Crystal & Symmetry & Functional & First-neighbor distance r(Zn–Br) [Å] & First-neighbor distance r(Hg–Br) [Å] & First-neighbor distance r(Na–Br) [Å] \\
\hline
Na2HgZnBr6 & R32, rhombohedral & r²SCAN+rVV10 & 2.34 & 2.55 & 2.89 \\